{"compound": "LiBeSi3N5", "space_group": "P21", "method": "DFT-HSE06", "total magnetic moment per atom [μB/atom]": 0.00}
{"compound": "CsAlF4", "space_group": "P-62m, hexagonal", "method": "r²SCAN+rVV10", "B_0 [GPa]": 43}